Q: What does RPBE//rev-vdW-DF2 give for Cu(P(CH3)3)(acac) adsorbed on Al-terminated θ-CuAl2(001) precovered with 1.6 acac per nm² (1.83 nm² cell, acac: acetylacetonate) (remark: the same calculation in rev-vdW-DF2 missed its lab check on clean surfaces; the surface itself rearranges; an adsorbed state may be short-lived; it may split as it lands; a bond is so stretched that an adsorbate may be little more than its pieces)?
A: The coverage-induced change in adsorption energy from the clean surface (positive if weaker) is 0.78 eV.

Task: estimate the RPBE//rev-vdW-DF2 result for NH3 adsorbed on Rh(211) precovered with 1.7 acac per nm² (1.78 nm² cell, acac: acetylacetonate) (remark: the same calculation in rev-vdW-DF2 missed its lab check on clean surfaces; the clean surface's cell may differ in width).
Answer: coverage-induced change in adsorption energy from the clean surface (positive if weaker) -0.09 eV

Q: What does optB88-vdW//rev-vdW-DF2 give for SiCl4 adsorbed on Ni/Si-terminated NiSi(111) precovered with 1.3 iPr-amd per nm² (1.54 nm² cell, iPr-amd: N,N'-diisopropylacetamidinate) (remark: the same calculation in rev-vdW-DF2 missed its lab check on clean surfaces; the clean surface's cell may differ in width)?
A: The coverage-induced change in adsorption energy from the clean surface (positive if weaker) is -0.13 eV.

Q: What does RPBE//rev-vdW-DF2 give for atomic hydrogen adsorbed on the Al-terminated (100) surface of RuAl with 22.3 preadsorbed oxygen atoms per nm² (cell cross-section 1.07 nm^2) (remark: the same calculation in rev-vdW-DF2 missed its lab check on clean surfaces; the surface itself rearranges; may include a further rebuilding of the surface; the clean surface was searched harder than the layer)?
A: The coverage-induced change in adsorption energy from the clean surface (positive if weaker) is 0.35 eV.

Task: estimate the optB88-vdW//rev-vdW-DF2 result for SiH3N(CH3)2 adsorbed on Si-terminated C54-TiSi2(111) precovered with 8.8 Br per nm² (1.36 nm² cell) (remark: the same calculation in rev-vdW-DF2 missed its lab check on clean surfaces; the surface itself rearranges; an adsorbed state may be short-lived; it may split as it lands; the layer has a lower arrangement that the search missed; may include a further rebuilding of the surface; the layer is metastable; it binds differently on the clean surface).
Answer: coverage-induced change in adsorption energy from the clean surface (positive if weaker) 0.34 eV

Task: estimate the rev-vdW-DF2 result for Al(C₂H₅)₃ on Al-terminated Al₃Ta(110) with 15.1 F atoms per nm² preadsorbed (cell cross-section 1.4 nm^2) (remark: this method missed its lab check on clean surfaces; the surface itself rearranges; an adsorbed state may be short-lived; it may split as it lands; the layer has a lower arrangement that the search missed; the search may have missed a lower arrangement of the layer; may include a further rebuilding of the surface; it binds differently on the clean surface).
Answer: coverage-induced change in adsorption energy from the clean surface (positive if weaker) 0.41 eV

Q: What does r2SCAN+rVV10//rev-vdW-DF2 give for MoOCl₄ adsorbed on the Cl-precovered (6.5 nm⁻²), Si-terminated (112) surface of tetragonal MoSi₂ (cell cross-section 1.24 nm^2) (remark: the same calculation in rev-vdW-DF2 missed its lab check on clean surfaces; the surface itself rearranges; the layer rearranges into a higher form than its reference, and a lower one may exist; an adsorbed state may be short-lived; it may split as it lands; may include a further rebuilding of the surface; it binds differently on the clean surface)?
A: The coverage-induced change in adsorption energy from the clean surface (positive if weaker) is 1.77 eV.

Task: estimate the r2SCAN+rVV10//rev-vdW-DF2 result for MoO₂(acac)2 on Mo(110) bearing 14.3 Al per square nanometre (1.75 nm² cell, acac: acetylacetonate) (remark: the same calculation in rev-vdW-DF2 missed its lab check on clean surfaces; an adsorbed state may be short-lived).
Answer: coverage-induced change in adsorption energy from the clean surface (positive if weaker) 0.67 eV